Simulation summary

When a (1 1 0)-oriented Cl₃HRb₄ surface (P4/mmm, #123) (film thickness 6.5 Å) is calculated with PBE+D3(BJ), the valence band maximum below the vacuum level is 3.98 eV.
We ran r²SCAN+D3(BJ) on a (101̄0)-oriented wurtzite aluminum phosphide surface (film thickness 6.7 Å) and found that its valence band maximum below the vacuum level is 6.00 eV.
We ran PBE+D3 on a (0 0 1)-oriented γ-lithium aluminum oxide surface (film thickness 9.4 Å) and found that its valence band maximum below the vacuum level is 6.42 eV.
When a (101̄0)-oriented C₂SiTi surface (P6₃mc, #186) (film thickness 14.0 Å) is calculated with GGA-PBE, the valence band maximum below the vacuum level is 4.89 eV.
When a sheet of WMoSe4 (Pmma) (2 layers) is calculated with r²SCAN+rVV10, the valence band maximum below the vacuum level is 5.23 eV.
We ran HSE06@PBE on a 2D sheet of alpha-magnesium chloride (R3̄m, #166) (1-layer) and found that its valence band maximum below the vacuum level is 9.21 eV.
When a (0 1 0)-oriented ordered Sb₂Se₁.₅Te₁.₅ surface (C2/m, #12) (film thickness 8.3 Å) is calculated with HSE, the valence band maximum below the vacuum level is 5.24 eV.
We ran GGA-PBE on a (112̄0)-oriented AlAsGaN surface (P3m1, #156) (film thickness 7.1 Å) and found that its valence band maximum below the vacuum level is 4.86 eV.
When a (0001)-oriented corundum-type rhodium(III) oxide surface (film thickness 7.0 Å) is calculated with GGA-PBE, the valence band maximum below the vacuum level is 4.88 eV.
We ran GGA-PBEsol on a (1 1 0)-oriented CsHgSe₃Y surface (Cmcm, #63) (film thickness 4.1 Å) and found that its valence band maximum below the vacuum level is 4.93 eV.
When a 2D sheet of Pt₃S₂Se₄ (R3, #146) (1-layer) is calculated with optB88-vdW (remark: doubtful), the valence band maximum below the vacuum level is 5.86 eV.
When a sheet of 1T-HfS2 (P-3m1) (3 layers) is calculated with PBE0@PBE, the valence band maximum below the vacuum level is 7.25 eV.
When the (11-20) surface of AgCrS2 (R3m) (6.9 Å film) is calculated with DFT-LDA, the valence band maximum below the vacuum level is 4.91 eV.
We ran GGA-PBE on a 2D sheet of I₃In₂Tl and found that its valence band maximum below the vacuum level is 4.91 eV.
When a (0001)-oriented A-type lanthana surface (film thickness 12.4 Å) is calculated with PBE+D3(BJ), the valence band maximum below the vacuum level is 5.57 eV.
We ran HSE06+D3(BJ) on Ge substituting for Al in a sheet of AlCl3 (25% Ge) and found that its valence band maximum below the vacuum level is 6.92 eV.